chalcopyrite AgGaS2 in I-42d, (110) surface by DFT-PBEsol => E_vac − E_VBM 6.0 eV
InF3 in R-3c, (01-15) surface by DFT-r2SCAN => E_vac − E_VBM 9.2 eV
rooseveltite (bismuth arsenate), (011) slab by DFT-r2SCAN => E_vac − E_VBM 7.6 eV
CuCdGaS3 in Cm, (010) surface by DFT-r2SCAN => E_vac − E_VBM 5.4 eV
BaSb2O6 in P-31m, (0001) surface by DFT-r2SCAN => E_vac − E_VBM 4.6 eV
trigonal BiGeTe3 in P-31m, (0001) slab by DFT-r2SCAN => E_vac − E_VBM 5.3 eV
monoclinic Li3WO4 in P2/c, (10-1) slab by DFT-r2SCAN => E_vac − E_VBM 3.2 eV
monoclinic BeSnAsP in Cc, (010) slab by r²SCAN+rVV10 => E_vac − E_VBM 5.2 eV
PtICl in R-3m, (10-11) surface by r²SCAN+rVV10 => E_vac − E_VBM 5.8 eV
rhombohedral K4ZnP2 in R-3m, (0001) slab by DFT-r2SCAN => E_vac − E_VBM 2.5 eV
Ga2SbP in I-42d, (110) surface by r²SCAN+rVV10 => E_vac − E_VBM 5.1 eV
Sr2ZnS3 in Pnma, (210) surface by DFT-r2SCAN => E_vac − E_VBM 4.7 eV
orthorhombic AgZnInTe3 in C2221, (310) slab by DFT-r2SCAN => E_vac − E_VBM 5.3 eV
tetragonal CuGa3As2Se2 in P-4m2, (001) slab by r²SCAN+rVV10 => E_vac − E_VBM 5.8 eV
monoclinic As2TeSe2 in P21/c, (010) slab by r²SCAN+rVV10 => E_vac − E_VBM 5.2 eV
monoclinic Sr2TaN3 in C2/c, (010) slab by r²SCAN+rVV10 => E_vac − E_VBM 2.5 eV
orthorhombic Al2SeO6 in Pnnm, (101) slab by DFT-r2SCAN => E_vac − E_VBM 7.9 eV
Ca3SnTe4 in Cmmm, (201) surface by r²SCAN+rVV10 => E_vac − E_VBM 4.8 eV
orthorhombic yttrium orthovanadate (YVO4) in Cmcm, (112) slab by DFT-r2SCAN => E_vac − E_VBM 7.1 eV
triclinic calcium metaplumbate (CaPbO3) in P-1, (111) slab by DFT-r2SCAN => E_vac − E_VBM 6.6 eV
monoclinic Ti3O4F in C2/m, (110) slab by DFT-r2SCAN => E_vac − E_VBM 3.8 eV
trigonal Cd2SeS in P3m1, (11-20) slab by DFT-r2SCAN => E_vac − E_VBM 6.1 eV
tetragonal Ag2MgSiS4 in I-42m, (001) slab by r²SCAN+rVV10 => E_vac − E_VBM 5.2 eV
wurtzite-stannite Cu2MgSiSe4, (010) slab by r²SCAN+rVV10 => E_vac − E_VBM 5.1 eV
orthorhombic LiTiVO4 in Imma, (001) slab by r²SCAN+U+rVV10 => E_vac − E_VBM 4.3 eV
triclinic thallium carbodiimide (Tl2CN2) in P-1, (01-1) slab by r²SCAN+rVV10 => E_vac − E_VBM 4.7 eV
tetragonal InGaAs2 in I-42d, (110) slab by r²SCAN+rVV10 => E_vac − E_VBM 5.2 eV
alpha-manganese molybdate in C2/m, (110) slab by DFT-r2SCAN => E_vac − E_VBM 5.4 eV
hexagonal Ba3MgSb2O9 in P63/mmc, (11-20) slab by r²SCAN+rVV10 => E_vac − E_VBM 6.1 eV
monoclinic C6H8N4S in P21/c, (10-2) slab by r²SCAN+rVV10 => E_vac − E_VBM 4.8 eV
rocksalt strontium selenide in Fm-3m, (100) slab by r²SCAN+rVV10 => E_vac − E_VBM 4.8 eV
monoclinic LaCuTeSe in P21/c, (11-1) slab by r²SCAN+rVV10 => E_vac − E_VBM 4.8 eV